Computed values

compound	space group	method	atomisation energy per atom calculated with diffusion QMC [eV/atom]
SbO2F	P21/c	diffusion Monte Carlo on cohesion (with LDA's fixed nodes)	4.13